- the reaction TiCl* → Ti* + Cl* on Si-terminated C54-TiSi2(111) precovered with 8.8 Si per nm², 1.36 nm² cell: rev-vdW-DF2 (remark: this method puts whole depositions too far uphill) reaction energy E_rxn, non-interacting separate adsorbates 0.84 eV